Crystal	Space group	Functional	Shear modulus of elasticity [GPa]	Modulus of elasticity in tension [GPa]
ZnAl3	Pm-3m	r2SCAN	34	90
Cs3MgI5	#140	r2SCAN+rVV10	7	17
Li3In4N4	#160	r2SCAN	56	140
spinel MgCo2O4	-	r2SCAN+U	86	228